clean (100) surface of TiN, reaction Ru(tmm)(CO)3 → Ru(tmm)(CO)2* + CO* (Ru(tmm)(CO)3 = tricarbonyl(trimethylenemethane)ruthenium) at a full inhibitor layer of phenylphosphonic acid (bound by PhPO3H2 → PC6H6O3* + ½ H2; 4.5 per nm²), 1.78 nm² cell, gas at 10 Pa by transition-state theory on rev-vdW-DF2//r2SCAN+rVV10 (remark: not checked against measurements; from a constrained structure, not a true saddle; its electronic state is in doubt; the final products' energy is unknown; with estimated vibrations) -> common logarithm of the net per-site reaction rate in s⁻¹ at 150 °C, competition from other reactions ignored -53.4, common logarithm of the net per-site reaction rate in s⁻¹ at 250 °C, competition from other reactions ignored -43.6, common logarithm of the net per-site reaction rate in s⁻¹ at 350 °C, competition from other reactions ignored -37.0
pristine W(110), reaction [C6H12BO2]* + MoCl5 → Cl* + [C6H12BO2]MoCl4* at a full inhibitor layer of pinacolborane (bound by HBpin → BC6H12O2* + ½ H2; 2.7 per nm²), 1.48 nm² cell, gas at 10 Pa by transition-state theory on rev-vdW-DF2//r2SCAN+rVV10 (remark: not checked against measurements; each molecule is taken to wait as the bound ion; from a constrained structure, not a true saddle; other bonds change too; the adsorbed precursor is ionized, so this holds only at about one per cell; the top may be a constrained point on the way into the layer; the top may be too high; with estimated vibrations) -> common logarithm of the net per-site reaction rate in s⁻¹ at 250 °C, competition from other reactions ignored -9.0, common logarithm of the net per-site reaction rate in s⁻¹ at 400 °C, competition from other reactions ignored -4.9, common logarithm of the net per-site reaction rate in s⁻¹ at 550 °C, competition from other reactions ignored -4.1
methylated amorphous SiO2 with 2.8 Si-CH3/nm² and 1.4 OH/nm² (model of SiOCH), reaction O-H* + AlHMe2 → O-AlHMe* + CH4 (AlHMe2 = hydridodimethylaluminium) at a full inhibitor layer of (dimethylamino)trimethylsilane (bound by SiMe3(NMe2) + H* → SiC3H9* + C2H7N; 0.7 per nm²), 1.45 nm² cell, gas at 10 Pa by transition-state theory on optB88-vdW//r2SCAN+rVV10 (remark: not checked against measurements; one patch of a glass that a learned potential made; the slab may have a lower form; with estimated vibrations) -> common logarithm of the net per-site reaction rate in s⁻¹ at 150 °C, competition from other reactions ignored -8.2, common logarithm of the net per-site reaction rate in s⁻¹ at 250 °C, competition from other reactions ignored -6.9, common logarithm of the net per-site reaction rate in s⁻¹ at 350 °C, competition from other reactions ignored -6.1
amorphous HfO2 film surface with an areal OH density of 6.7/nm², reaction O-H* + SiH3Cl → O-SiH3* + HCl, 1.19 nm² cell, gas at 10 Pa by transition-state theory on optB88-vdW//r2SCAN+rVV10 (remark: r2SCAN+rVV10 missed its lab check on sticking probabilities; a lower path may exist; one patch of a glass that a learned potential made; other bonds change too) -> common logarithm of the net per-site reaction rate in s⁻¹ at 150 °C, competition from other reactions ignored -3.9, common logarithm of the net per-site reaction rate in s⁻¹ at 250 °C, competition from other reactions ignored -3.1, common logarithm of the net per-site reaction rate in s⁻¹ at 350 °C, competition from other reactions ignored -2.6, common logarithm of the net per-site reaction rate in s⁻¹ at 450 °C, competition from other reactions ignored -2.2
pristine Ru(0001), reaction [C4H9S]* + Hf(MeCp)2Me2 → Me* + [C4H9S]Hf(MeCp)2Me (Hf(MeCp)2Me2 = dimethylbis(methylcyclopentadienyl)hafnium) at a full inhibitor layer of butanethiol (bound by BuSH → C4H9S* + ½ H2; 5.7 per nm²), 1.57 nm² cell, gas at 10 Pa by transition-state theory on r2SCAN+rVV10 (remark: not checked against measurements; a structure isn't fully relaxed; an inhibitor lifts off the surface, over an unknown barrier; from a constrained structure, not a true saddle; the final products' energy is unknown; with estimated vibrations) -> common logarithm of the net per-site reaction rate in s⁻¹ at 150 °C, competition from other reactions ignored -40.0, common logarithm of the net per-site reaction rate in s⁻¹ at 250 °C, competition from other reactions ignored -33.0, common logarithm of the net per-site reaction rate in s⁻¹ at 350 °C, competition from other reactions ignored -28.2
pristine Cu(111), reaction [C2H4S2]H* + HfCl4 → [C2H4S2]HfCl3* + HCl at a full inhibitor layer of 1,2-ethanedithiol (bound by ethanedithiol → C2H5S2* + ½ H2; 6.1 per nm²), less one molecule per cell,, 1.48 nm² cell, gas at 10 Pa by transition-state theory on r2SCAN+rVV10 (remark: not checked against measurements; from a constrained structure, not a true saddle; the products lie above the transition state; the reference layer relaxed to a lower form; the separated products may be too high; with estimated vibrations) -> common logarithm of the net per-site reaction rate in s⁻¹ at 150 °C, competition from other reactions ignored -1.9, common logarithm of the net per-site reaction rate in s⁻¹ at 250 °C, competition from other reactions ignored 0.0, common logarithm of the net per-site reaction rate in s⁻¹ at 350 °C, competition from other reactions ignored 0.3
wurtzite CoO(0001) with 5.7 bridging OH per nm² (a model of native cobalt oxide), reaction [C2H5O]* + Hf(NMe2)4 → NMe2* + [C2H5O]Hf(NMe2)3 (Hf(NMe2)4 = tetrakis(dimethylamido)hafnium) at a full inhibitor layer of ethanol (bound by EtOH + OH* → C2H5O* + H2O; 5.7 per nm²), less one molecule per cell,, 1.40 nm² cell, gas at 10 Pa by transition-state theory on optB88-vdW//r2SCAN+rVV10 (remark: not checked against measurements; from a constrained structure, not a true saddle; in the adsorbed product the ligand only bridges to the surface; other bonds change too; this method nearly closes the oxide's gap; with estimated vibrations) -> common logarithm of the net per-site reaction rate in s⁻¹ at 150 °C, competition from other reactions ignored -10.3, common logarithm of the net per-site reaction rate in s⁻¹ at 250 °C, competition from other reactions ignored -9.4, common logarithm of the net per-site reaction rate in s⁻¹ at 350 °C, competition from other reactions ignored -8.7